rev-vdW-DF2 run on SiI₂/Cu(111) (remark: some starts fell apart, so it may be short-lived) finished: nearest-neighbour I_ads–Cu_surf distance = 2.70 Å, nearest-neighbour Si_ads–Cu_surf distance = 2.31 Å, longest iodine-silicon bond length in the adsorbate = 2.68 Å